## amorphous HfO2 with 6.7 OH per nm², reaction O-H* + HfCl4 → O-HfCl3* + HCl at a full inhibitor layer of benzoic acid (bound by PhCOOH + OH* → C7H5O2* + H2O; 5.0 per nm²), 1.19 nm² cell, gas at 10 Pa
transition-state theory on rev-vdW-DF2//r2SCAN+rVV10 results
remark: not checked against measurements; from a constrained structure, not a true saddle; one patch of a glass that a learned potential made; the final products' energy is unknown; with estimated vibrations
lg(r_net / s⁻¹) per site, competing pathways excluded, T = 150 °C: -47.2
lg(r_net / s⁻¹) per site, competing pathways excluded, T = 250 °C: -38.4
lg(r_net / s⁻¹) per site, competing pathways excluded, T = 350 °C: -32.4